Calculated properties

1. ordered Zr0.5Hf0.5O2 (I-4m2), +3% biaxial strain in the (001) plane: optB88-vdW calculated band gap 3.77 eV